Computed values

- interstitial H near the interface of nitrided SiO2 on 4H-SiC(11-20), 3.8 Å into the amorphous SiO2 from interface 2, bonded to 1 N at charge +1, bonded to 1 Si at charge -1: DFT (r2SCAN) (remark: one site in one model; its depth differs with its charge; the same calculation in HSE06 missed its lab check) thermodynamic transition level ε(+1/-1) relative to the 4H-SiC valence band maximum 1.98 eV